## AsP2Sr3 [P-62m, No. 189]
DFT-HSE06 results
computed minimum direct band gap: 1.79 eV
computed Eg (with SOC): 1.02 eV

## cubic K2LiAlF6 [Fm-3m]
DFT-HSE06 results
computed minimum direct band gap: 10.22 eV
computed Eg (with SOC): 10.21 eV